Simulation summary

compound & space group & theory & remark & mixing energy relative to TiMo$_5$PtAl and TiW$_5$PtAl in the Pmm2 structure [meV/atom] \\
\hline
TiMo$_2$W$_3$PtAl & P1 & WC & doubtful: it includes the strain energy of another functional's geometry & 3.106 \\